We ran rev-vdW-DF2 on bond scission in HfBr2* yielding HfBr* + Br* on Si-terminated HfSi(210) (axes chosen so that b < c < a) (remark: this method missed its lab check) and found that its activation barrier from the adsorbed reactant is 1.07 eV.
When Si2Cl6* → SiCl2SiCl3* + Cl* on NiSi2(111), Si-terminated, 5.2 CH2CHCH2 nm⁻² precoverage (slab cell with a surface area of 1.15 nm²) is calculated with harmonic transition-state theory on rev-vdW-DF2 (remark: this method missed its lab check on clean surfaces' barriers; the layer has a lower arrangement that the search missed; the surface itself rearranges; the search may have missed a lower arrangement of the layer; the barrier may be too low, as DFT didn't follow the whole path; may be too fast, as any rise to the separated fragments isn't counted), the log10 of the reaction probability per collision from the gas (300 °C, if the layer doesn't block it) is -17.4.